Crystal & Space group & Case & Functional & Remark & Result \\
\hline
a 6-atom Mg cluster on bare monoclinic HfO2(-111) & - & unreacted with the surface & HSE06+D3(BJ)//r2SCAN+rVV10 & the same calculation in r2SCAN+rVV10 missed its lab check; a larger cell may hold a lower, longer shape & energy of the heaped or upright form less the flat-lying form 0.08 eV \\
pristine (-111) facet of m-ZrO$_2$ & - & Si atom (bonded to H and 3 N, and to O of the surface) of intact adsorbed SiH(NMe2)3, adsorbed at an areal density of 0.75/nm² & r2SCAN ΔSCF on r2SCAN+rVV10 geometries & not checked against measurements & core-level Si 2p3/2 binding-energy shift (relative to Si bonded to H and 3 N in gaseous SiH(NMe2)3) -0.22 eV; initial-state part of the Si 2p3/2 shift (relative to Si bonded to H and 3 N in gaseous SiH(NMe2)3) 1.10 eV; final-state (screening) part of the Si 2p3/2 shift (relative to Si bonded to H and 3 N in gaseous SiH(NMe2)3) -1.32 eV \\
*CH$_3$CH$_2$OH → *CH$_3$CH$_2$O + *H on PF$_3$*-precovered Rh(111), 3.0 PF$_3$* nm⁻² & - & 1.01 nm² surface supercell & harmonic transition-state theory on r2SCAN+rVV10//rev-vdW-DF2 & the same calculation in rev-vdW-DF2 missed its lab check on clean surfaces' barriers; the slab's lower magnetic state isn't used & log10 of the forward rate constant in s⁻¹ (200 °C) 5.7; log10 of the forward rate constant in s⁻¹ (300 °C) 7.0; log10 of the forward rate constant in s⁻¹ (400 °C) 8.0; log10 of the backward rate constant in s⁻¹ (300 °C, per site at unit coverages) 4.0 \\
gaseous Mn(C17H29)(C13H23) (C17H29 has SMILES CC(C)(C)c1cc(C(C)(C)C)[c-](C(C)(C)C)c1, C13H23 has SMILES C=C(C=C([CH2-])C(C)(C)C)C(C)(C)C) & - & from the crystal with space group P21/c, 4 formula units per primitive cell & r2SCAN on an unrelaxed geometry taken from a crystal & - & energy of the S = 3/2 state relative to the S = 5/2 state 111 kJ/mol; energy of the S = 1/2 state relative to the S = 5/2 state 184 kJ/mol \\
clean CoSi$_2$(111) (Si-Co-Si trilayer at the surface) after uptake of 0.9 Br/nm² & - & removal of one surface atom as Co(g), surface unit cell of 1.10 nm² & rev-vdW-DF2//r2SCAN+rVV10 & not checked against measurements; an upper bound & removal energy (at the easiest site found, with any ligands taken from the surface) 6.36 eV \\
Ti$_2$AlC & P6$_3$/mmc, No. 194 & MAX-phase structure under uniaxial tensile stress along [10-10], lateral and shear stresses relaxed to zero & r²SCAN & past the first instability in r2SCAN & true tensile stress (at 15% tensile strain) 28.6 GPa; true tensile stress (at 17.5% tensile strain) 30.0 GPa; true tensile stress (at 20% tensile strain) 30.3 GPa; true tensile stress (at 22.5% tensile strain) 29.8 GPa; true tensile stress (at 25% tensile strain) 28.3 GPa \\
low-cristobalite SiO$_2$(101) (single-silanol coverage: 4.9 nm⁻²) & - & band of the skeletal bend at Ru bonded to six C and O (mixed with the skeletal bend at C bonded to O and Ru; skeletal bend at CH bonded to two C and Ru; one mode per cell) at the reacting site after the step Ru(chd)(CO)3 → Ru(chd)(CO)2* + CO (chd = 1,3-cyclohexadiene), 1.6 nm² supercell & PBEsol & such values missed their lab check in r2SCAN+rVV10; the product may have lower forms & harmonic wavenumber 592 cm-1 \\
Si→Al substitution at the coincident-site-lattice interface of C54 TiSi$_2$(001) and two-layer graphene & - & substituting for Si 2.0 Å from the interface plane, one solute atom per 0.59 nm², matched at 1:4 surface cells, rotated by 0.1°, graphene strained by -2.8% and -3.4%, with a the shortest axis and c the longest & r2SCAN+rVV10 & not checked against measurements; an idealized interface, with no sites tried inside the graphene & segregation energy from a substitutional site in bulk TiSi2 (negative if bound) -0.58 eV \\
alpha-GaN & - & pair made of the H interstitial and Cd replacing Ga, charge 0, atom: Cd with 4 N at 2.16 to 2.36 Å, part of the defect & r²SCAN & - & Bader charge of Cd (ground state) 1.02 e \\
BN & F-43m, No. 216 & pair made of C replacing B and C replacing B, charge -1, spin 1/2, about C1 symmetry, nucleus: B with 4 N at 1.55 to 1.59 Å, 2.61 Å from the atom with the most spin & r2SCAN on HSE06 geometries & this charge is never the stable one & quadrupole coupling eQVzz/h of ¹¹B 0.60 MHz; net spin on the atom (in its Voronoi cell) 0.024 electrons \\
Ca-substituted polar orthorhombic ZrO$_2$ with Ca on 6.25% of cation sites and 3.12% of the O sites vacant to compensate it & - & ε = +2% (biaxial), (001) film, Zr$_{30}$Ca$_2$O$_{62}$ SQS supercell, uniform P reversal, spacer and polar layers trading places & HSE06 on r2SCAN+rVV10 geometries & the polar phase is strongly distorted & calculated band gap (at the transition state) 5.23 eV \\
a Ge dangling bond (backed by two Si and one Ge) near the interface of SiO2 on relaxed Si0.25Ge0.75(001) & - & 0.9 Å into the Si0.25Ge0.75 from interface 1, total charge 0, reaction: Ge• + HF → Ge-F + H & r²SCAN & one path at one site in one model; the released atom ends up bonded, not free; an end point may not be fully relaxed; the products have a lower arrangement; only H's modes are counted; not checked against measurements & zero-point correction to the forward barrier (with hydrogen) -0.207 eV; zero-point correction to the forward barrier (with deuterium) -0.146 eV; zero-point correction to the reverse barrier (with hydrogen) -0.105 eV; zero-point correction to the reverse barrier (with deuterium) -0.074 eV; zero-point correction to the reaction energy (with hydrogen) -0.102 eV; zero-point correction to the reaction energy (with deuterium) -0.072 eV \\
amorphous In-Zn oxide (In:Zn = 5:1) & - & O atom (bonded to 3 In and 1 Zn; 3.85 Å from the defect) at an O vacancy (charge +2; the missing O was bonded to 2 In and 1 Zn; nearest metals Zn at 2.3 Å, In at 2.3 Å, In at 2.5 Å, Zn at 3.0 Å and Zn at 3.1 Å) & LAK on r2SCAN geometries & such values missed their lab check; a learned potential made the glass & quadrupole coupling C_Q of ¹⁷O 1.97 MHz \\
otherwise Cl-terminated Ge(001)-(2×1) & - & reaction GeH2(g) → GeH2* (addition to dangling bonds; the Ge atom bridges the two sites) at the two atoms of one dimer (bare Ge and bare Ge), surface cell area 2.56 nm² & r2SCAN+rVV10 & not checked against measurements & reaction energy (from the separated reactants to the product) -2.80 eV \\
amorphous Ga-Zn mixed oxide with a molar Ga-to-Zn ratio of 1:1 & - & O atom (bonded to 1 Ga and 2 Zn at 1.83 to 1.92 Å), quenched, defect-free, sample ID 7 & LAK on r2SCAN geometries & such values missed their lab check; a learned potential made the glass & quadrupole coupling C_Q of ¹⁷O 4.80 MHz \\
3C-SiC & F-43m & vacancy of C, net spin 1 μB at charge +1 and 0 μB at charge 0 & DD-r2SCAN & a lower electronic state was found; such values missed their lab check & vertical photoionization energy (electron release from charge 0) 1.29 eV; vertical emission energy if radiative (hole capture at charge 0) 1.31 eV \\
β-Si$_3$N$_4$(10-10) surface with 4.5 NH$_2$ groups and 4.5 NH groups per nm² & - & etch step (*N)3Si(NH2) + HCl(g) → (*N)2SiCl(NH2) + *NH (HCl breaking the Si-N back bond), 1.32 nm² supercell & r2SCAN+rVV10 & the saddle covers only a later part of the step; charges from the smooth valence density & Bader charge of the reacting N atom at the transition state -2.01 e; Bader charge of the reacting Si atom at the transition state 2.94 e; Bader charge of the reacting Cl atom at the transition state -0.73 e; Bader charge of the reacting H atom at the transition state 0.48 e \\
an O vacancy near the interface of HfO2/SiO2 on Si(001) (model 2) & - & 3.7 Å into the amorphous HfO2 from interface 3, the second interface of SiO2 with HfO2, at a site bonded to 3 Hf & r²SCAN & one site in one model; one charge is only metastable; the same calculation in HSE06 missed its lab check & transition level above valence band of Si (+1/0) 0.86 eV \\
CH$_3$OH on Ru(0001) with 1.9 preadsorbed MeCp ligands per nm² & - & 1.59 nm² surface supercell & rev-vdW-DF2 & this method missed its lab check on clean surfaces; the clean surface's cell may differ in width & change in adsorption energy from the clean surface (positive if weaker) 0.18 eV \\
Ta5N6 & P63/mcm & Mn on N's site & RPBE on r2SCAN geometries & a structure wasn't relaxed in its final electronic state & magnetic moment of Mn 0.96 μB \\
the reaction acac* → CH3C(O)CHC(CH2)O* + H* on Al/Cu-terminated θ-CuAl2(101) & - & acac: acetylacetonate & r2SCAN+rVV10//rev-vdW-DF2 & not checked against measurements & reaction energy (each species adsorbed separately) 0.02 eV \\
the aqueous reaction NH2OH + SiH2(OH)(PH2) → SiH2(OH)(ONH2) + PH3 & - & undissociated molecules at 1 mol/L in pure water, no explicit solvent & ωB97M-V/C-PCM//B3LYP-D4 & checked against only a few measurements & Gibbs energy of reaction at 25 °C -79.6 kJ/mol \\
Pt & Fm-3m & kink in the A step (close-packed, with a square microfacet) on the (111) surface, unreconstructed, from the vicinal (9 7 13) surface with kinks 6.9 Å apart and terraces 9.3 Å wide, for the Pt atom with 11 neighbours within 3.32 Å & PBEsol & - & outward displacement from the bulk site (normal to the vicinal surface) 0.10 Å; mean change in its bond lengths from the bulk 0.3 %; centre of its occupied d states (relative to the Fermi level) -3.12 eV \\
2H-AlN & - & pair made of Ca replacing Al and Ca replacing Al, charge -1, spin 1/2, about Cs symmetry, nucleus: N with 4 Al at 1.87 to 1.91 Å, 2.83 Å from the atom with the most spin, mean of 2 alike & HSE06 & - & net p spin on the atom (in its PAW sphere) 0.032 electrons \\
cation-codoped polar orthorhombic HfO$_2$ containing Sc (3.12% of cation sites) and V (3.12% of cation sites) & - & stress-free, single Hf$_{30}$ScVO$_{64}$ special quasirandom structure, collective polarization reversal through the Pbcm intermediate with oxygen crossing the cation planes & r2SCAN+rVV10 & not checked against measurements & switching barrier 157.4 meV per formula unit; energy of the reversed state relative to the start, with the dopants left in place -0.9 meV per formula unit; spontaneous polarization (half the charge switched along c) 71.7 μC/cm² \\
monoclinic Ga$_2$O$_3$ & - & pair made of Zn replacing Ga and C replacing O, ground-state structure at each charge state q & r²SCAN & not checked against measurements & relaxation volume (charge 0) 7.5 Å³ \\
bare (110)-oriented W & - & band of the C-C stretch of CH2 bonded to C and Ru (mixed with the C-C stretch of CH3 bonded to C; one mode per cell) at the reacting site after the step Ru(dmbd)(CO)3 → Ru(dmbd)(CO)2* + CO* (dmbd = 2,3-dimethylbutadiene), 1.1 nm² supercell & rev-vdW-DF2 & the product may have lower forms & mean length of the stretching bonds 1.429 Å \\
process HF + SiF$_3$(OGa(OH)$_2$(H$_2$O)) → SiF$_4$ + Ga(OH)$_3$(H$_2$O) in the aqueous phase & - & undissociated solutes at 1 mol L⁻¹ in pure water, no explicit solvent molecules & ωB97M-V/SMD//B3LYP-D4 & checked against only a few measurements; the continuum hydrates HF too weakly & Gibbs energy of reaction at 25 °C 9.2 kJ/mol; electronic energy of reaction 22.5 kJ/mol \\
[Ca(C$_2$H$_4$NO$_2$)(H$_2$O)$_5$]⁺ + H$_2$O ⇌ [Ca(C$_2$H$_4$NO$_2$)(OH)(H$_2$O)$_5$] + H⁺ (aq) & - & ligand, in any protonation state: glycinate & PBE0-D3(BJ)/SMD//B3LYP-D4 with 12 explicit outer waters & the same calculation in ωB97M-V/SMD missed its lab check; the method's mean absolute error on like measurements is 2.2 log units & pKa at 25 °C 11.8 \\
reaction Al(CH3CH(CH2)CH3)2I* → Al(CH3CH(CH2)CH3)I* + CH3CH(CH2)CH3* on Al/Cu-terminated η2-CuAl(001) (axes b < c < a) & - & - & rev-vdW-DF2 & this method puts whole depositions too far uphill & reaction energy (each species adsorbed separately) -0.20 eV \\
Si$_2$CN$_4$ & Aea2, No. 41 & Re replacing C & DD-RSH-CAM & - & distance from the Re atom to its nearest neighbour, N (charge -1) 1.74 Å; displacement of the Re atom from the lattice site (charge -1) 1.16 Å; distance from the Re atom to its nearest neighbour, N (charge -3) 1.73 Å; displacement of the Re atom from the lattice site (charge -3) 1.12 Å; distance from the Re atom to its nearest neighbour, N (charge -5) 1.74 Å; displacement of the Re atom from the lattice site (charge -5) 1.09 Å \\
B1 MgO & - & pair made of Ti replacing Mg and B replacing Mg, charge 0, spin 3/2, about C1 symmetry, nucleus: O with 4 Mg at 1.97 to 2.08 Å and 1 Ti at 2.08 Å, 2.08 Å from the atom with the most spin & HSE06 & a state with opposed spins is lower; the ground state is unsure & net p spin on the atom (in its PAW sphere) 0.024 electrons \\